Computed values

formula, space group, system, method, remark, isotropic ⁹¹Zr hyperfine coupling a [MHz]
baddeleyite (ZrO2), -, "F interstitial next to the H interstitial, charge +1, spin 1/2, about C1 symmetry, nucleus: Zr with 7 O at 2.06 to 2.33 Å and 1 F at 2.25 Å, 2.23 Å from the atom with the most spin", HSE06, the isotropic part is numerically unsure by about 3 MHz; the isotropic part lacks core polarization, 3.92
HfZrO4, Pc, "interstitial N, polar orthorhombic phase, Hf and Zr in alternate (001) planes, charge -2, spin 1/2, about C1 symmetry, nucleus: Zr with 1 N at 2.11 Å and 7 O at 2.14 to 2.61 Å, 2.11 Å from the atom with the most spin", DD-PBE0 on HSE06 geometries, this charge is never the stable one; the isotropic part is numerically unsure by about 3 MHz; the isotropic part lacks core polarization, 12.5